First-principles data

* Ti4Ru (space group I4/m): PBEsol density of electronic states g(E) within roughly 0.2 eV on either side of the Fermi level 1.316 states/eV per atom, Hill shear modulus 65.74 GPa, E_Hill 171.5 GPa, elastic stiffness constant C11 225.7 GPa, elastic stiffness constant C12 113.0 GPa, elastic stiffness constant C13 93.65 GPa
* Pt3TeS2Se3 (space group Cm, monoclinic), uniaxially strained by -3% along [010], zero transverse strain: vdW-DF3-opt1 density of electronic states g(E) within roughly 0.2 eV on either side of the Fermi level 0.172 states/eV per atom
* CaHfSb2 (space group R3m, rhombohedral), cell parameters taken from CaTiSb2: optB86b-vdW density of electronic states g(E) within roughly 0.2 eV on either side of the Fermi level 0.276 states/eV per atom, Fermi velocity averaged over the Fermi surface 5.987 10⁵ m/s
* In2Al3As3Bi2 (space group R3m, rhombohedral), cell parameters taken from In2Al3As3Sb2: rSCAN density of electronic states g(E) within roughly 0.2 eV on either side of the Fermi level 0.089 states/eV per atom